DFT results

When TiMoS<sub>3</sub>Se (P3m1) is calculated with rVV10, the bulk modulus is 51 GPa.

When Hf<sub>2</sub>Nb<sub>2</sub>CN<sub>3</sub> (P-3m1) is calculated with DFT-PBEsol, the bulk modulus is 292 GPa.

We ran MACE-MPA-0+D3(BJ) (machine-learned potential) on CsLi<sub>2</sub>Sb (R-3m) and found that its bulk modulus is 21 GPa.

When HfSi<sub>5</sub>Mo<sub>2</sub>Ru<sub>4</sub> (I4/mmm) is calculated with DFT-PBEsol, the bulk modulus is 251 GPa.

We ran MACE-MPA-0 (machine-learned potential) on Nb3CoAl3Ga2 (P-62m) and found that its bulk modulus is 167 GPa.

When CuAl<sub>4</sub> (R-3m) is calculated with DFT-PBEsol, the bulk modulus is 95 GPa.

When AlPd2Ga (Cmcm) is calculated with DFT-PBEsol, the bulk modulus is 165 GPa.

When BeCu2Cl4 (I-42m) is calculated with PET-OMat-S+D3(BJ) (machine-learned potential), the bulk modulus is 35 GPa.

We ran DFT-PBEsol on WTiSiGe<sub>3</sub> (C2) and found that its bulk modulus is 161 GPa.

We ran DFT-PBEsol on HfRhPdSn (F-43m) and found that its bulk modulus is 182 GPa.

We ran DFT-HSE06 on TaPdGeSi (Pmn2<sub>1</sub>) and found that its bulk modulus is 160 GPa.

When PtBr3I (C2/m) is calculated with rVV10, the bulk modulus is 29 GPa.

We ran DFT-PBEsol on Ru<sub>5</sub>Rh<sub>3</sub> (Amm2) and found that its bulk modulus is 330 GPa.

We ran DFT-PBEsol on Cd<sub>4</sub>ZnS<sub>3</sub>Se<sub>2</sub> (R3m) and found that its bulk modulus is 60 GPa.

When CaMg<sub>3</sub> (Fm-3m) is calculated with DFT-r2SCAN, the bulk modulus is 32 GPa.

We ran DFT-PBEsol on Ba<sub>2</sub>SrPbTe<sub>4</sub> (P2/m) and found that its bulk modulus is 36 GPa.

When AuIrSe2 (R-3m) is calculated with DFT-PBEsol, the bulk modulus is 109 GPa.

When Ca4Zn3HgAs4 (P1) is calculated with DFT-PBEsol, the bulk modulus is 55 GPa.

Experiment gives BaTe (Fm-3m) a bulk modulus of 29.4 GPa (high-pressure x-ray diffraction). We ran DFT-r2SCAN on rock-salt BaTe (Fm-3m) and found that its bulk modulus is 31 GPa.

When LaLuAg<sub>2</sub>Cu<sub>2</sub>Zn<sub>6</sub> (Imm2) is calculated with PET-MAD-S 1.6 (machine-learned potential), the bulk modulus is 88 GPa.

We ran DFT-PBEsol on Ba3GeO5 (P-43m) and found that its bulk modulus is 78 GPa.

We ran PET-OMAD-S (machine-learned potential) on In<sub>4</sub>Al<sub>2</sub>PAs<sub>5</sub> (P3m1) and found that its bulk modulus is 60 GPa.

We ran DFT-PBEsol on Nb<sub>3</sub>Ni (Pm-3n) and found that its bulk modulus is 198 GPa.

When SrMnCoAs<sub>2</sub> (F222) is calculated with DFT-PBEsol, the bulk modulus is 76 GPa.

We ran DFT-PBEsol on LuSc<sub>3</sub>Zn<sub>2</sub>In<sub>2</sub> (I4mm) and found that its bulk modulus is 77 GPa.

We ran DFT-PBEsol on Fe<sub>6</sub>PbSi (P4/mmm) and found that its bulk modulus is 189 GPa.

We ran DFT-PBEsol on HgMg3S2Te2 (P3m1) and found that its bulk modulus is 44 GPa.

When Cd<sub>3</sub>PbSe<sub>4</sub> (Pm-3m) is calculated with DFT-PBEsol, the bulk modulus is 65 GPa.

When CsSiH3 (P21/m) is calculated with DFT (LDA), the bulk modulus is 15 GPa.

When Ag<sub>8</sub>CuNi (Cmmm) is calculated with DFT-PBEsol, the bulk modulus is 130 GPa.

When Mo2BSi (P63/mmc) is calculated with DFT-PBEsol, the bulk modulus is 240 GPa.

When Mg<sub>2</sub>HgZnTe<sub>2</sub>Se<sub>2</sub> (Pmm2) is calculated with DFT-PBEsol, the bulk modulus is 45 GPa.